Q: What does DFT (r2SCAN) give for an In atom (bonded to 5 O; 3.68 Å from the defect) at interstitial H (charge -1; as H on metal; nearest metals Zn at 1.8 Å, In at 1.9 Å, Zn at 2.5 Å, Ga at 2.8 Å and In at 3.1 Å) in a-InGaZnO4 at a low density of 5.53 g/cm³ (remark: not checked against measurements; a learned potential made the glass; usually not the lowest form at this charge; without the cell's charged background, about 0.2 eV higher per unit of positive charge; with the core hole its sign may differ)?
A: The initial-state In 1s binding-energy shift (relative to its element's mean in the defect-free film) is 0.04 eV and the initial-state In 1s binding-energy shift (relative to the same atom without the defect) is -0.01 eV.